Simulation summary

diamond cubic silicon in Fd3̄m, No. 227, defect pair of substitutional B and Fe in an interstitial position (B_Si–Feᵢ), charge +1, spin 2, about Cs symmetry, nucleus: Si with 4 Si at 2.36 to 2.40 Å and 1 Fe at 2.87 Å, 2.87 Å from the atom with the most spin, mean of 2 alike
functional: r2SCAN on HSE06 geometries
remark: the isotropic part lacks core polarization
isotropic part of the ²⁹Si hyperfine tensor: -5.83 MHz
b(²⁹Si) (A∥ = a + 2b): -0.55 MHz

4H-silicon carbide in P6₃mc, No. 186, defect pair of an Al substitutional on Si and a missing C atom (Al_Si–v_C), 4H polytype, charge 0, spin 1/2, on the hexagonal site of C and the quasi-cubic site of Si, about Cs symmetry, nucleus: Si with 3 C at 1.87 to 1.90 Å, 3.22 Å from the atom with the most spin, mean of 2 alike
functional: DD-PBE0 on HSE06 geometries
remark: the isotropic part lacks core polarization
isotropic part of the ²⁹Si hyperfine tensor: -65.7 MHz
b(²⁹Si) (A∥ = a + 2b): -9.92 MHz

β-silicon nitride, C substitutional on Si (C_Si), charge +1, spin 1/2, about Cs symmetry, nucleus: Si with 4 N at 1.72 to 1.73 Å, 1.72 Å from the atom with the most spin
functional: r2SCAN on HSE06 geometries
remark: the isotropic part lacks core polarization
isotropic part of the ²⁹Si hyperfine tensor: 30.7 MHz
b(²⁹Si) (A∥ = a + 2b): 0.69 MHz